Calculated properties

We ran r²SCAN+D3(BJ)-ATM on BaSrC4 (P-1) (remark: doubtful: it includes the strain energy of another functional's geometry) and found that its E_mix (ref. BaC₂ and SrC₂, both C2/c) is 1.049 meV/atom. We ran HSE06 on BaSr₃C₈ (C2) (remark: doubtful: it includes the strain energy of another functional's geometry) and found that its E_mix (ref. BaC₂ and SrC₂, both C2/c) is 5.739 meV/atom.